{"compound": "C", "space_group": "Fd3̄m", "system": "substitutional gold atom, charge 0, spin 3/2, about Td symmetry, nucleus: C with 4 C at 1.52 to 1.54 Å, 5.07 Å from the atom with the most spin, mean of 12 alike", "method": "PBEsol on HSE06 geometries", "carbon-13 contact hyperfine coupling [MHz]": 1.97, "axial component b of the carbon-13 hyperfine tensor (A∥ = a + 2b) [MHz]": 0.46, "net spin within the atom's Voronoi cell [electrons]": 0.008}
{"compound": "4H-SiC", "system": "nitrogen at an interstitial site adjacent to a chlorine dopant on a carbon site, 4H polytype, charge -1, spin 1/2, on the hexagonal site of C, about Cs symmetry, nucleus: C with 4 Si at 1.86 to 1.90 Å, 2.91 Å from the atom with the most spin, mean of 2 alike", "method": "HSE", "carbon-13 contact hyperfine coupling [MHz]": 20.0, "axial component b of the carbon-13 hyperfine tensor (A∥ = a + 2b) [MHz]": 1.63, "net spin within the atom's Voronoi cell [electrons]": 0.029, "PAW-sphere s spin population of the atom [electrons]": 0.003, "p-orbital spin population in the atom's PAW sphere [electrons]": 0.004}
{"compound": "HfZrO4", "space_group": "Pc", "system": "C on O's site next to C on O's site, polar orthorhombic phase, Hf and Zr in alternate (001) planes, charge -1, spin 1/2, on the O site with 2 Hf and 2 Zr at a mean 2.19 Å and the O site with 2 Hf and 2 Zr at a mean 2.19 Å, about C1 symmetry, nucleus: C with 1 C at 1.46 Å, 2 Zr at 2.16 to 2.17 Å and 2 Hf at 2.33 to 2.48 Å, part of the defect, 1.46 Å from the atom with the most spin", "method": "DD-PBE0 on HSE06 geometries", "remark": "this charge is never the stable one", "carbon-13 contact hyperfine coupling [MHz]": -2.40, "axial component b of the carbon-13 hyperfine tensor (A∥ = a + 2b) [MHz]": 17.2, "net spin within the atom's Voronoi cell [electrons]": 0.206}
{"compound": "BN", "space_group": "F4̄3m", "system": "oxygen dopant on a nitrogen site adjacent to a carbon dopant on a boron site, charge -1, spin 1/2, about Cs symmetry, nucleus: C with 2 N at 1.43 Å and 1 B at 1.58 Å, part of the defect and with the most spin", "method": "DD-PBE0 on HSE06 geometries", "carbon-13 contact hyperfine coupling [MHz]": 313, "axial component b of the carbon-13 hyperfine tensor (A∥ = a + 2b) [MHz]": 77.6, "net spin within the atom's Voronoi cell [electrons]": 0.664}
{"compound": "α-Al2O3", "space_group": "R-3c", "system": "C on O's site next to Zr on Al's site, charge 0, spin 1/2, about C1 symmetry, nucleus: C with 3 Al at 1.92 to 2.01 Å and 1 Zr at 2.04 Å, part of the defect and with the most spin", "method": "r2SCAN on HSE06 geometries", "remark": "in a test radical the isotropic part was over 25% off the all-electron value", "carbon-13 contact hyperfine coupling [MHz]": 104, "axial component b of the carbon-13 hyperfine tensor (A∥ = a + 2b) [MHz]": 66.4}
{"compound": "wurtzite AlN", "system": "gallium dopant on an aluminum site adjacent to a carbon dopant on a nitrogen site, charge 0, spin 1/2, about C1 symmetry, nucleus: C with 1 Ga at 1.93 Å and 3 Al at 1.94 to 2.04 Å, part of the defect and with the most spin", "method": "PBEsol on HSE06 geometries", "carbon-13 contact hyperfine coupling [MHz]": 27.9, "axial component b of the carbon-13 hyperfine tensor (A∥ = a + 2b) [MHz]": 47.5, "net spin within the atom's Voronoi cell [electrons]": 0.527}
{"compound": "monoclinic ZrO₂", "space_group": "P2₁/c", "system": "lanthanum dopant on a zirconium site adjacent to a carbon dopant on an oxygen site, charge 0, spin 1/2, on the O site with 4 Zr at a mean 2.21 Å, about C1 symmetry, nucleus: C with 1 O at 1.39 Å, 3 Zr at 2.15 to 2.54 Å and 1 La at 2.57 Å, part of the defect and with the most spin", "method": "PBEsol on HSE06 geometries", "carbon-13 contact hyperfine coupling [MHz]": 27.1, "axial component b of the carbon-13 hyperfine tensor (A∥ = a + 2b) [MHz]": 47.2, "net spin within the atom's Voronoi cell [electrons]": 0.525}
{"compound": "monoclinic HfO₂", "system": "calcium dopant on a hafnium site adjacent to a carbon dopant on an oxygen site, charge -1, spin 1/2, on the O site with 3 Hf at a mean 2.08 Å, about C1 symmetry, nucleus: C with 1 O at 1.47 Å and 2 Hf at 2.14 to 2.22 Å, part of the defect and with the most spin", "method": "DD-PBE0 on HSE06 geometries", "carbon-13 contact hyperfine coupling [MHz]": 78.9, "axial component b of the carbon-13 hyperfine tensor (A∥ = a + 2b) [MHz]": 63.9, "net spin within the atom's Voronoi cell [electrons]": 0.714}